Calculated properties

VRuGa (space group I4mm, #107), W_V center, 1-in-9 replacement by r2SCAN meta-GGA → density of states within about 0.4 eV of the Fermi level 0.567 states/eV per atom
Ni2Cu5Al (space group Pbam, #55), Al_Ni^{0} center, 32-site supercell by HSE06 hybrid DFT → density of states within about 0.4 eV of the Fermi level 0.271 states/eV per atom
Cu2SiTe4 (space group I-42m, #121), v_Si^{0} center, 35-site supercell by r2SCAN meta-GGA → density of states within about 0.4 eV of the Fermi level 0.647 states/eV per atom
ScPtPd2 (space group P4/mmm, #123), v_Pt^{0} center, 32-site supercell by r2SCAN+SOC → density of states within about 0.4 eV of the Fermi level 0.629 states/eV per atom
L12 Fe3Ge, Zn_Ge center, 25% Zn-doped by r2SCAN meta-GGA → density of states within about 0.4 eV of the Fermi level 0.457 states/eV per atom, spin polarisation near the Fermi level -18.43 %, net spin moment of the cell 30.13 μB, largest spin moment on one atom 2.660 μB
YAlC (space group Cmcm) by HSE06 hybrid DFT → density of states within about 0.4 eV of the Fermi level 0.099 states/eV per atom
Ir3Ge (space group I4/mcm, #140), Ru_Ir center (12-fold site), 16.7% Ru-doped by GGA-PBEsol → density of states within about 0.4 eV of the Fermi level 0.862 states/eV per atom
Pd5Al3 (space group Pbam), Au substituting for Pd (next to 5 Al and 7 Pd), 1 in 20 by vdW-DF-cx → density of states within about 0.4 eV of the Fermi level 0.344 states/eV per atom
Ba2AuN2 (space group P-1), neutral Ba vacancy, 30-atom cell by r2SCAN-L → density of states within about 0.4 eV of the Fermi level 0.574 states/eV per atom
Ca8Pt5Au (space group I-4), Cd substituting for Ca (3-fold site), 1 in 16 by rev-vdW-DF2 → density of states within about 0.4 eV of the Fermi level 0.391 states/eV per atom
hP12-tungsten diboride (space group P63/mmc, #194) by HSE06 hybrid DFT → density of states within about 0.4 eV of the Fermi level 0.213 states/eV per atom
Ti2Rh (space group I4/mmm, #139), Nb_Ti center, 2.78% Nb-doped by r2SCAN+rVV10 → density of states within about 0.4 eV of the Fermi level 0.537 states/eV per atom